Computed values

* Al4GaP4Sb [No. 160]: PBEsol mean density of states in a window of roughly ±0.2 eV centred on EF 0.051 states/eV per atom
* CaMgAg2Al2 [P-3m1]: TM mean density of states in a window of roughly ±0.2 eV centred on EF 0.419 states/eV per atom
* Sn2TaSSe5 [No. 156], -2.25% equibiaxial strain in (0001), other strain components zero: rev-vdW-DF2 mean density of states in a window of roughly ±0.2 eV centred on EF 0.262 states/eV per atom, total energy per atom referenced to zero strain 11.86 meV atom⁻¹, avg. in-plane stress (+ = tension) -3.637 GPa
* SrCuO2 [Cmcm], -1.2% uniaxial strain along [001]: HSE06 mean density of states in a window of roughly ±0.2 eV centred on EF 0.107 states/eV per atom
* Ni4Co4N [No. 139], uniaxial [001] strain of +3.6%, laterally clamped: MS1 mean density of states in a window of roughly ±0.2 eV centred on EF 0.608 states/eV per atom, spin polarization around the Fermi energy -53.17 %, maximum local spin moment 1.735 μB
* Bi2GaIn [No. 12], biaxial ε∥ = +0.8%, (001) plane: SOGGA mean density of states in a window of roughly ±0.2 eV centred on EF 0.403 states/eV per atom
* TiPt2Al5 [I4/mmm]: vdW-DF-C09 mean density of states in a window of roughly ±0.2 eV centred on EF 0.309 states/eV per atom
* CuHgBeSe3 [No. 44]: PBEsol mean density of states in a window of roughly ±0.2 eV centred on EF 0.362 states/eV per atom
* Al2CdC [No. 194], lattice parameters set to GaAl2C values: r2SCAN mean density of states in a window of roughly ±0.2 eV centred on EF 0.299 states/eV per atom
* TlNiSe [No. 12]: PBEsol mean density of states in a window of roughly ±0.2 eV centred on EF 0.316 states/eV per atom
* La4NiPt3Sn2 [Cm], -1% biaxial strain in the (010) plane: r2SCAN mean density of states in a window of roughly ±0.2 eV centred on EF 0.676 states/eV per atom, total energy per atom referenced to zero strain 1.895 meV atom⁻¹, avg. in-plane stress (+ = tension) -1.128 GPa
* AgErTe2 [No. 113], at p = 2 GPa: mBEEF mean density of states in a window of roughly ±0.2 eV centred on EF 1.205 states/eV per atom, spin polarization around the Fermi energy -92.62 %, maximum local spin moment 2.643 μB
* Hf3Pt [Pm-3n]: TM mean density of states in a window of roughly ±0.2 eV centred on EF 1.103 states/eV per atom
* Pd3Y2Zn [No. 123], biaxial ε∥ = -2%, (001) plane: HSE06 (remark: doubtful: the k-mesh, or the interpolation on it, may be too coarse) mean density of states in a window of roughly ±0.2 eV centred on EF 0.443 states/eV per atom, total energy per atom referenced to zero strain 5.882 meV atom⁻¹, avg. in-plane stress (+ = tension) -2.438 GPa
* Co2Pt2PdNi [P4mm], +1.5% biaxial strain in the (001) plane: PBEsol+SOC mean density of states in a window of roughly ±0.2 eV centred on EF 1.204 states/eV per atom, maximum local spin moment 1.897 μB, largest orbital moment magnitude on any atom 0.096 μB
* MnPd7 [Cmmm]: WC mean density of states in a window of roughly ±0.2 eV centred on EF 1.551 states/eV per atom, spin polarization around the Fermi energy 11.54 %, maximum local spin moment 3.692 μB